Crystal	Symmetry	Case	Theory	Remark	Defect formation energy [eV]
Hg₂SSe	P4̄m2, no. 115	neutral mercury-site vacancy (V_{Hg}), 32-atom supercell, elemental reference states	PBEsol	-	2.00
Cd2Zn2S3Se	Pm	neutral S vacancy (site 3 of 3), 32-atom cell, from the pure elements	LDA	doubtful: it includes the strain energy of another functional's geometry	2.91
Zr₃TiC₄	Pm3̄m, no. 221	neutral titanium-site vacancy (V_{Ti}), 32-atom supercell, elemental reference states	rSCAN	doubtful: it includes the strain energy of another functional's geometry	8.26
BiSbSeTe2	P-1	neutral Sb interstitial, 30-atom cell, from the pure elements	r2SCAN+D4	doubtful: it includes the strain energy of another functional's geometry	2.26
Sc₂TiSiO₇	Cm, no. 8	neutral oxygen-site vacancy (V_{O}) (site 4 of 5), 33-atom supercell, elemental reference states	SevenNet-0 (machine-learned potential)	-	6.57
PbSnSSe	R3m, no. 160	neutral sulfur antisite on the selenium site (S_{Se}), 28-atom supercell, elemental reference states	PBE	-	0.06
MoIr	R3̄m, no. 166	neutral interstitial carbon (Cᵢ), 32-atom supercell, Ir-rich conditions	SevenNet-0 (machine-learned potential)	-	0.79
MgHgSeTe	R3m, no. 160	neutral magnesium antisite on the tellurium site (Mg_{Te}), 28-atom supercell, elemental reference states	r2SCAN	doubtful	1.42
Sc2YGaN4	Pmmm	neutral Ga vacancy, 32-atom cell, from the pure elements	MACE-MPA-0 (machine-learned potential)	-	4.22
WMo₃S₆Se₂	Cm, no. 8	neutral sulfur-site vacancy (V_{S}) (site 5 of 6), 24-atom supercell, elemental reference states	optB86b-vdW	doubtful: it includes the strain energy of another functional's geometry	3.24
KBa3Ru2O9	P63/mmc	neutral O interstitial, 30-atom cell, from the pure elements	PBE	-	0.22
Ge₂SiN₄	P2₁/m, no. 11	neutral silicon antisite on the germanium site (Si_{Ge}) (site 1 of 2), 28-atom supercell, elemental reference states	PBE	-	-2.39